formula; system; functional; shortest bond from adsorbate O to surface Hf [Å]; largest change in O-O bond length on adsorption [Å]
O₂ on clean monoclinic HfO₂(1̄11); molecular adsorbate, areal density 0.76 nm⁻²; r²SCAN+rVV10; 2.58; 0.002